Simulation summary

| Compound | Space group | System | Functional | Remark | Result |
|---|---|---|---|---|---|
| AsGa | F4̄3m | ordered alloy formed by replacing 1 out of every 8 As atoms with Bi, neutral Ga₈As₇Bi supercell, space group F4̄3m, (111)[112̄] shear, all other stress components relaxed | DFT (r2SCAN) | - | strain normal to the shear plane at 1.4% shear strain 0.0 %; strain normal to the shear plane at 3.5% shear strain 0.0 %; strain normal to the shear plane at 7% shear strain 0.1 %; strain normal to the shear plane at 10.5% shear strain 0.2 %; strain normal to the shear plane at 14% shear strain 0.2 %; strain normal to the shear plane at 17.5% shear strain 0.3 % |
| B diffusion in fcc Ir along the Σ3 (111) symmetric tilt grain boundary with tilt axis [11̄0] | - | - | RPBE | the same calculation in r2SCAN missed its lab check | solute segregation energy from the preferred site in bulk iridium (negative for binding) 0.02 eV |
| hydroxylated hexagonal La2O3(0001), with 10.0 OH per nm² | - | band of the bend of OH bonded to Hf and two La (the 3rd highest in wavenumber of 3 such; one mode per cell) at the reacting site before the step O-H* + O-HfCl3* → (O)2HfCl2* + HCl (earlier: HfCl4 binds at O-H and loses Cl as HCl), 1.2 nm² cell | rev-vdW-DF2 | not checked against measurements; one of several forms of this termination | IR intensity per cell with the field normal to the surface 23 km/mol |
| β-Si3N4(0001) with 6.0 NH2 and 6.0 NH per nm² | - | etch step (*N)2Si(OH)2 + H2O(g) + H2O(g) → (*N)Si(OH)3 + *NH + H2O(g) (H2O breaking the Si-N back bond, with a second H2O as the proton's relay; once the site has reacted with 1 H2O; the site also has a dative bond to *NH2), 1.50 nm² cell | rev-vdW-DF2//r2SCAN+rVV10 | not checked against measurements; a better way to the gas may need less; includes the relief of any strain from the step before; other bonds change too | E_des of the gaseous product 0.73 eV |
| Si₂Ta | P6₂22 | Ca diffusion by exchange with a vacancy, substitutional on the Si site, paired with V_Si | RPBE on r2SCAN geometries | the same calculation in r2SCAN missed its lab check | Q at fixed vacancy concentration 0.61 eV |
| CuBr(110) | - | top Cu atom (originally bonded to 3 Br) carrying 1 PMe3, lateral cell area of 1.78 nm² | r2SCAN+rVV10 | the whole slab distorted, so it may not be the real surface | net Bader charge on the Cu atom 0.43 e; Q_Bader(ligands, total) 0.25 e; outward relaxation of the Cu atom 0.92 Å; shortest surface bond of the Cu atom 2.45 Å; number of surface atoms still bonded to the Cu atom 3 |
| gaseous TiCl3(thf) | - | name: trichloro(tetrahydrofuran)titanium | ωB97M-V//ωB97X-D3(BJ) | not checked against measurements | electron affinity (adiabatic) 1.46 eV |
| Ni₃Si | Pm3̄m | Al diffusion by exchange with a vacancy, substitutional on the Ni site, paired with V_Ni | RPBE on r2SCAN geometries | not checked against measurements | impurity–vacancy binding energy (positive if attractive) 0.09 eV |
| hydrogenated amorphous silicon carbide (SiC:H) with 42% H (modelled as Si40C44H60) | - | reaction Si-C + H2S → Si-SH + H-C of one molecule with one Si-C bond, at one 1.89 Å bond picked for a low product, with the attacked Si bonded to 4 C, and the leaving C to 1 H and 3 Si at angles of 84°, 113° and 116° to the bond | rev-vdW-DF2 on r2SCAN+rVV10 geometries | the same calculation in r2SCAN+rVV10 missed its lab check on reaction energies; the glass is a bond-switching model | ΔE_rxn (vs. free molecule + empty glass, negative = favourable) -1.02 eV |
| zinc blende InP | F4̄3m | Cu replacing In (Cu_In) | hybrid DFT (HSE06) | less sure for a partly filled d or f shell; this method missed its lab check | charge-state transition level (-/2-) referenced to the VBM 0.67 eV; charge-state transition level (-/2-) under the CBM 0.74 eV |
| bare WC(0001), ending in W | - | ordered monolayer of the carboxylic acid C7H6O2 (R-COOH → RCOO* + ½ H2, R = phenyl), 3.9 molecules/nm², 2 per cell | BEEF-vdW on rev-vdW-DF2 geometries | not checked against measurements | φ (uncoated substrate) 5.11 eV |
| SiH₂SiH(a) → SiH₂(a) + SiH(a), CoSi₂(110), Co/Si termination | - | - | RPBE//rev-vdW-DF2 | not checked against measurements | ΔE of reaction with adsorbates at infinite separation -0.01 eV |
| P diffusion into the Si-terminated (112) surface of tetragonal MoSi₂ | - | 1.2 P atoms per nm², from the lowest-energy adsorption site to the lowest-energy subsurface site at depth ≤ 2.15 Å | BEEF-vdW on rescaled rev-vdW-DF2 geometries | not checked against measurements; the saddle leads to a state with a displaced host atom | energy barrier for the entire pathway, neglecting zero-point vibrational energy 4.52 eV |
| AlH2(dmap) adsorbed on Ni(111) | - | dmap: 1-dimethylamino-2-propoxide | rev-vdW-DF2 | some starts fell apart, so it may be short-lived | change in zero-point vibrational energy (ZPVE) upon adsorption -0.04 eV; net QTAIM charge on the adsorbate 0.61 e; adsorption-induced work function shift Δφ for a surface area of 0.85 nm² per adsorbate -1.35 eV; largest harmonic frequency of the adsorbed species 3048 cm^-1 |
| quartz (O₂Si) | P3₂21 | Ga–Zr defect pair (Ga_Si–Zr_Si), total spin moment of 2 μB in the +1 charge state and 1 μB in the 0 charge state, with a metastable structure in the 0 charge state | hybrid DFT (HSE06) | it has rearranged away from the named sites; the same atoms are lower as another defect | charge-state transition level (+/0) referenced to the VBM 0.46 eV; donor ionization energy (+/0) 7.36 eV |
| Al-vacancy defect near the interface of pseudomorphically strained Al₀.₅Ga₀.₅N on GaN(0001) | - | 1.6 Å into Al₀.₅Ga₀.₅N off interface 1, where GaN presents its Ga face (0001) to Al₀.₅Ga₀.₅N, 4×N coordination | HISS | one site in one model; the defect moves or rebonds away from this site; a broken-symmetry spin state; the same calculation in HSE06 missed its lab check | disproportionation energy U_eff for 2 D^q → D^(q+1) + D^(q−1), q = +2 -0.76 eV; disproportionation energy U_eff for 2 D^q → D^(q+1) + D^(q−1), q = +1 0.81 eV |